Calculated properties

C6H3ClN2O5 (space group P21)
functional: r2SCAN+rVV10
mh* along b: 0.84 m_e
hole effective mass along [101]: 3.1 m_e

C3H6KO7P (space group P212121)
functional: r2SCAN+rVV10 shifted to the HSE06 gap
a-axis refractive index at 589 nm: 1.56
b-axis refractive index at 589 nm: 1.50
nc(589 nm): 1.53